DFT results

Task: estimate the r²SCAN result for Al1 N4 Sc3 (space group Cm, monoclinic).
Answer: ⟨d⟩ from the Sc site to its 4 NNs 2.135 Å

Q: What does GGA-PBE give for ScAl3N4 (space group Pm)?
A: The ⟨d⟩ from the Sc site to its 4 NNs is 2.071 Å.

Task: estimate the GGA-PBEsol result for Al4 Ga3 N8 Sc1 (space group Pm, monoclinic).
Answer: ⟨d⟩ from the Sc site to its 4 NNs 2.038 Å

Q: What does r²SCAN give for In1 N6 Sc5 (space group Cm, monoclinic)?
A: The ⟨d⟩ from the Sc site to its 4 NNs is 2.172 Å.

Q: What does GGA-PBE give for Sc2GaAl3N6 (space group Cm)?
A: The ⟨d⟩ from the Sc site to its 4 NNs is 2.083 Å.

Q: What does GGA-PBE give for lutetium scandium oxide (space group C2/m, monoclinic)?
A: The ⟨d⟩ from the Sc site to its 4 NNs is 2.099 Å.

Q: What does r²SCAN give for La3ScO6 (space group Pm)?
A: The ⟨d⟩ from the Sc site to its 4 NNs is 2.028 Å.

Task: estimate the GGA-PBE result for ScAl2BN4 (space group Pm).
Answer: ⟨d⟩ from the Sc site to its 4 NNs 2.051 Å

Task: estimate the GGA-PBE result for Ga1 N4 Sc3 (space group Cm, monoclinic).
Answer: ⟨d⟩ from the Sc site to its 4 NNs 2.144 Å

Task: estimate the GGA-PBEsol result for CuScSi2O6 (space group C2/c).
Answer: ⟨d⟩ from the Sc site to its 4 NNs 1.982 Å

Task: estimate the GGA-PBE result for Al1 Ga2 N4 Sc1 (space group Pm, monoclinic).
Answer: ⟨d⟩ from the Sc site to its 4 NNs 2.076 Å

Task: estimate the GGA-PBEsol result for B1 In1 N3 Sc1 (space group Cm, monoclinic).
Answer: ⟨d⟩ from the Sc site to its 4 NNs 2.070 Å